Computed values

Formula; Theory; Remark; Result
Fm-3m ScB12(111) on P63/mmc V2GaC(0001); r2SCAN+rVV10; -; "work of separation 8.30 J/m²; shortest distance across 2.28 Å; contact potential 0.98 eV"
PdBi2/SiGe(001) Schottky contact; r2SCAN; -; interface energy 0.65 J/m²
MoRh on top of a-HfO2; r2SCAN with HSE06 band edges; "a learned potential made the glass; doubtful"; hole barrier 3.675 eV
Cmcm SrSn(010) on P63/mmc WSe2(0001); r2SCAN+rVV10; this method failed a lab check: work of separation; work of separation 0.64 J/m²
Hf2Si/Si(110) Schottky contact, with Te segregated at the interface; r2SCAN with HSE06 band edges; this method failed its lab check; "electron barrier 0.27 eV; hole barrier 0.85 eV"
junction between Al0.5625Ga0.4375N and Al0.125Ga0.875N, pseudomorphic on GaN(0001); HSE06 + SOC; -; "electron barrier from the first layer into the second -0.518 eV; computed first layer's gap 4.217 eV; computed second layer's gap 3.466 eV"
orthorhombic ZrO2(100) deposited on tetragonal WSi2(001); r2SCAN+rVV10; "carriers leaked into the film; an idealized interface; this method failed its lab check"; "inverse interface capacitance with relaxed ions 0.3 m²/F; added equivalent oxide thickness with relaxed ions 0.1 Å"
PtSTe on WS2; r2SCAN+rVV10 with HSE06 band edges; this method failed a lab check: barrier for holes; hole barrier from the lower sheet into the upper -0.805 eV